Calculated properties

C12H11BrN2O (P-1) by r2SCAN+rVV10 => N 2p orbital occupancy per atom 3.6, centroid of the occupied N 2p PDOS (E_VBM = 0) -4.76 eV, Br 4p orbital occupancy per atom 5.0, centroid of the occupied Br 4p PDOS (E_VBM = 0) -2.42 eV
RhSbSe (Pmn21) by DFT (r2SCAN) => Rh 4d orbital occupancy per atom 8.3, centroid of the occupied Rh 4d PDOS (EF = 0) -2.93 eV, Sb 5s orbital occupancy per atom 1.6, centroid of the occupied Sb 5s PDOS (EF = 0) -9.71 eV, Sb 5p orbital occupancy per atom 3.0, centroid of the occupied Sb 5p PDOS (EF = 0) -3.65 eV
Ni8 Pt2 Si1 (C2/m) by DFT (r2SCAN) => Ni 3d orbital occupancy per atom 8.8, centroid of the occupied Ni 3d PDOS (EF = 0) -2.13 eV, Pt 5d orbital occupancy per atom 9.0, centroid of the occupied Pt 5d PDOS (EF = 0) -3.94 eV, Si 3p orbital occupancy per atom 3.1, centroid of the occupied Si 3p PDOS (EF = 0) -5.11 eV
Bi1 Mg2 Sn2 (P21/m) by r2SCAN+rVV10 => Sn 5s orbital occupancy per atom 1.8, centroid of the occupied Sn 5s PDOS (EF = 0) -7.03 eV, Sn 5p orbital occupancy per atom 3.1, centroid of the occupied Sn 5p PDOS (EF = 0) -2.88 eV, Bi 6s orbital occupancy per atom 1.9, centroid of the occupied Bi 6s PDOS (EF = 0) -11.07 eV
C6 Fe1 Fr2 Mn1 N6 (Fm-3m) by DFT (r2SCAN) => Mn 3d orbital occupancy per atom 5.2, centroid of the occupied Mn 3d PDOS (E_VBM = 0) -1.69 eV, Fe 3d orbital occupancy per atom 6.8, centroid of the occupied Fe 3d PDOS (E_VBM = 0) -2.23 eV, C 2p orbital occupancy per atom 2.5, centroid of the occupied C 2p PDOS (E_VBM = 0) -4.72 eV
Ni1 Pt1 Sn2 Zr2 (Pm) by DFT (r2SCAN) => Zr 4d orbital occupancy per atom 3.0, centroid of the occupied Zr 4d PDOS (E_VBM = 0) -2.10 eV, Ni 3d orbital occupancy per atom 8.8, centroid of the occupied Ni 3d PDOS (E_VBM = 0) -2.05 eV, Pt 5d orbital occupancy per atom 8.9, centroid of the occupied Pt 5d PDOS (E_VBM = 0) -3.90 eV
ordered SnSe0.25S0.75 (Pm) by r2SCAN+rVV10 => Sn 5s orbital occupancy per atom 1.8, centroid of the occupied Sn 5s PDOS (E_VBM = 0) -5.88 eV, Sn 5p orbital occupancy per atom 1.8, Se 4p orbital occupancy per atom 4.5, centroid of the occupied Se 4p PDOS (E_VBM = 0) -3.06 eV, S 3p orbital occupancy per atom 4.6
As4 Co1 Ru1 (P2/m) by DFT (r2SCAN) => As 4p orbital occupancy per atom 3.3, centroid of the occupied As 4p PDOS (E_VBM = 0) -3.85 eV
Ca2BrClF2 (P4mm) by r2SCAN+rVV10 => Br 4p orbital occupancy per atom 5.7, centroid of the occupied Br 4p PDOS (E_VBM = 0) -0.85 eV, Cl 3p orbital occupancy per atom 5.8, centroid of the occupied Cl 3p PDOS (E_VBM = 0) -1.29 eV, F 2p orbital occupancy per atom 5.8, centroid of the occupied F 2p PDOS (E_VBM = 0) -3.52 eV
Cr1 Ni15 Sb4 (P4/mmm) by DFT (r2SCAN) => Cr 3d orbital occupancy per atom 5.1, centroid of the occupied Cr 3d PDOS (EF = 0) -2.27 eV, Ni 3d orbital occupancy per atom 8.9, centroid of the occupied Ni 3d PDOS (EF = 0) -2.05 eV, Sb 5s orbital occupancy per atom 1.6, centroid of the occupied Sb 5s PDOS (EF = 0) -11.11 eV
Ca1 O12 Sr3 Ti4 (C2) by DFT (r2SCAN) => Ti 3d orbital occupancy per atom 2.0, centroid of the occupied Ti 3d PDOS (E_VBM = 0) -3.24 eV, O 2p orbital occupancy per atom 5.1, centroid of the occupied O 2p PDOS (E_VBM = 0) -2.17 eV
Al1 Cl1 Cu6 O8 (R-3m) by DFT (r2SCAN) => O 2p orbital occupancy per atom 5.1, centroid of the occupied O 2p PDOS (EF = 0) -4.66 eV